* triclinic BiCuVO6 (#1): r2SCAN+rVV10 volumetric mass density 6.01 g/cc, E_compound − E_competing phases 54 meV per atom, cohesive energy Ec 4.77 eV per atom
* tetragonal NiCoMoS4 (#122): r2SCAN+rVV10 volumetric mass density 5.07 g/cc, E_compound − E_competing phases 61 meV per atom, cohesive energy Ec 4.69 eV per atom, density of states at the Fermi level 0.36 per eV per atom
* rhombohedral MnMoN2 (#160): r2SCAN volumetric mass density 7.42 g/cc, E_compound − E_competing phases -53 meV per atom, cohesive energy Ec 5.25 eV per atom
* trigonal SrCu3 (#147): r2SCAN volumetric mass density 5.23 g/cc, cohesive energy Ec 3.32 eV per atom, density of states at the Fermi level 0.545 per eV per atom
* FeV2O4 (I41/amd): r2SCAN volumetric mass density 5.01 g/cc, E_compound − E_competing phases 0 meV per atom, density of states at the Fermi level 0.48 per eV per atom [experimental value: FeV2O4 (spinel, Fd-3m): density 4.89 g/cm³ (X-ray density)]
* orthorhombic Rb2(NH2)Cl (#31): r2SCAN+rVV10 volumetric mass density 3.22 g/cc, E_compound − E_competing phases 6 meV per atom, cohesive energy Ec 3.12 eV per atom
* Nd2MnTiO6 (P21/c): r2SCAN volumetric mass density 6.54 g/cc, E_compound − E_competing phases -15 meV per atom
* orthorhombic CuO (#66): r2SCAN+U volumetric mass density 6.73 g/cc [experimental value: CuO (C2/c): density 6.4 g/cm³ (293 to 298 K)]